{"formula": "solid Rh(C12H21Si)(C2H4)2 (C12H21Si has SMILES Cc1c(C)c([Si](C)(C)C)[c-](C)c1C)", "case": "molecular solid crystallizing in P1̄, primitive cell containing 2 formula units", "xc": "r2SCAN-D4//rev-vdW-DF2", "remark": "the same calculation in rev-vdW-DF2 missed its lab check on differences between like compounds", "static sublimation energy without vibrational contributions [kJ/mol]": 103.1, "Δ_subH at 298 K (approximated by static Δ_subE − 2RT) [kJ/mol]": 98.1, "D4 contribution to ΔE_sub (static) [kJ/mol]": 72.2}
{"formula": "vaporization of 1/2 Nb₂Cl₁₀(s) as NbCl₅(g)", "case": "molecular solid crystallizing in P21/c, primitive cell containing 2 formula units", "xc": "PBE0-D4//rev-vdW-DF2", "remark": "the same calculation in rev-vdW-DF2 missed its lab check on differences between like compounds", "static sublimation energy without vibrational contributions [kJ/mol]": 75.3, "enthalpy of sublimation at 298 K [kJ/mol]": 70.5}